First-principles data

Substitutional N on the O site in α-aluminum(III) oxide (charge +2, spin 1/2, about C1 symmetry, nucleus: Al with 5 O at 1.75 to 2.08 Å and 1 N at 2.06 Å, 2.06 Å from the atom with the most spin) was studied in PBEsol on HSE06 geometries, where its aluminum-27 nuclear quadrupole coupling eQV_zz/h equals 5.63 MHz and its integrated spin magnetization in the atom's Voronoi volume equals 0.007 electrons.